Simulation summary

Q: What does r2SCAN+rVV10 give for the etch step (*O)SiF3 + Cl2(g) → *OCl + SiClF3(g) (Cl2 breaking the last Si-O back bond; once the site has reacted with 1 HF) on α-quartz SiO2(0001) with 9.7 geminal silanols per nm² (1.44 nm² cell)?
A: The barrier ZPE correction (referenced to the adsorbed initial state) is 0.00 eV, the ZPE correction to ETS (referenced to the separated reactants) is 0.01 eV, the ΔZPE_ads (before reaction) is 0.01 eV and the zero-point correction ΔE_ZPE to the energy of reaction from isolated reactants to isolated products is -0.02 eV.

Task: estimate the r2SCAN+rVV10 result for the reaction H2(g) + Cl* → H* + HCl(g) (exchange with a surface group; the two bonds swap partners) at a surface Ge atom on chlorine-passivated germanium (111) surface (1.25 nm² surface cell).
Answer: zero-point vibrational contribution to the activation energy out of the adsorbed precursor state 0.03 eV, zero-point correction to ETS, with the separated reactants as the zero of energy 0.06 eV, ΔE_ZPE of adsorption, prior to reaction 0.03 eV and difference in zero-point energy between the separated products and the separated reactants (products minus reactants) 0.08 eV

Q: What does r2SCAN+rVV10 give for the reaction SiH2(g) + NH2* → NH(SiH3)* (insertion in a surface bond) at a surface Ga atom on GaN(0001) with co-adsorbed H on surrounding sites (θ(H) = 3/4, H adsorbed on a neighbouring Ga atom, in-plane cell area 1.05 nm²) (remark: the surface rearranged as it relaxed)?
A: The zero-point vibrational contribution to the activation energy out of the adsorbed precursor state is -0.24 eV.

Task: estimate the r2SCAN+rVV10 result for the reaction SiHCl3(g) → SiCl3* + H* (dissociative adsorption) at two neighbouring top atoms (bare Si and bare Si) on otherwise hydrogen-terminated Si(111) surface (1.15 nm² surface cell).
Answer: zero-point vibrational contribution to the activation energy out of the adsorbed precursor state -0.07 eV, zero-point correction to ETS, with the separated reactants as the zero of energy -0.07 eV, ΔE_ZPE of adsorption, prior to reaction 0.00 eV and ΔZPE of reaction (separated reactants → product) 0.01 eV

Q: What does r2SCAN+rVV10 give for the reaction N-GaEt2* + NH3 → N-GaEt(NH2)* + C2H6 (co-reactant's ligand exchange; following N-H* + GaEt3 → N-GaEt2* + C2H6; the grafted Ga is bonded to one N and one NH2 of the surface) on β-Si3N4(0001) substrate with reactive-site densities of 6.0 NH2/nm² and 6.0 NH/nm² (1.50 nm² surface cell)?
A: The zero-point vibrational contribution to the activation energy out of the adsorbed precursor state is -0.13 eV, the zero-point correction to ETS, with the separated reactants as the zero of energy is -0.06 eV, the ΔE_ZPE of adsorption, prior to reaction is 0.07 eV and the difference in zero-point energy between the separated products and the separated reactants (products minus reactants) is 0.09 eV.

Task: estimate the r2SCAN+rVV10 result for the reaction Zn(CH3)2(g) → ZnCH3* + CH3* (dissociative adsorption) at the two atoms of one dimer (bare As and bare As) on clean GaAs(001) β2(2×4) (for a top dimer in a 2.55 nm² periodic cell).
Answer: zero-point vibrational contribution to the activation energy out of the adsorbed precursor state -0.02 eV, zero-point correction to ETS, with the separated reactants as the zero of energy 0.01 eV, ΔE_ZPE of adsorption, prior to reaction 0.02 eV and ΔZPE of reaction (separated reactants → product) 0.06 eV

Task: estimate the r2SCAN+rVV10 result for the etch step (*Si)2(*SiH)GeH + HCl(g) → (*Si)(*SiH)GeHCl + *SiH (HCl breaking the Ge-Si back bond) on Si0.5Ge0.5(100) (2×1) reconstruction with one H on each atom of the dimers (bonded neighbors of one Ge in the initial state: H (1.54 Å), Si (2.40 Å), Si (2.41 Å), Si (2.44 Å), lateral cell area 1.22 nm²) (remark: one random arrangement of the alloy; other bonds change too).
Answer: ZPE correction to Ea (from the adsorbed state) -0.02 eV, ZPE(TS) − ZPE(separated reactants) 0.01 eV and ΔZPE of reaction (separated reactants → product) 0.01 eV

Task: estimate the r2SCAN+rVV10 result for the reaction PH2C(CH3)3(g) → PHC(CH3)3* + H* (dissociative adsorption; PHC(CH3)3 goes to the In atom and H to the P atom) at two top atoms that surface each other across a trough (bare In and bare P) on clean InP(110) (1.47 nm² cell).
Answer: ZPVE correction to ΔE‡ referenced to the adsorbed reactants -0.11 eV, ΔZPE‡ relative to the separated reactants -0.09 eV, ΔE_ZPE for reactant adsorption before reaction 0.02 eV and zero-point correction to the reaction energy (from the separated reactants to the product) -0.02 eV

Q: What does r2SCAN+rVV10 give for the reaction Al(CH3)3(g) + H* → Al(CH3)2* + CH4(g) (exchange with a surface group; the two bonds swap partners) at a surface Si atom at a step's edge on hydrogen-covered (000-1) face of 4H-SiC with bilayer-high surface steps (2.62 nm² surface cell)?
A: The zero-point vibrational contribution to the activation energy out of the adsorbed precursor state is -0.01 eV, the zero-point correction to ETS, with the separated reactants as the zero of energy is 0.03 eV, the ΔE_ZPE of adsorption, prior to reaction is 0.04 eV and the difference in zero-point energy between the separated products and the separated reactants (products minus reactants) is 0.07 eV.

Task: estimate the r2SCAN+rVV10 result for the etch step CF4(g) → CF3 (on 1 Hf and 1 O) + F (on 2 Hf) (CF4 breaking its C-F bond) on HfO2(001) (monoclinic phase, bare surface) (1.06 nm² surface cell) (remark: the surface is metastable, as it has a lower form).
Answer: ZPE correction to Ea (from the adsorbed state) -0.04 eV, ZPE(TS) − ZPE(separated reactants) -0.02 eV, zero-point vibrational energy correction to the adsorption energy before reaction 0.02 eV and ΔZPE of reaction (separated reactants → product) 0.02 eV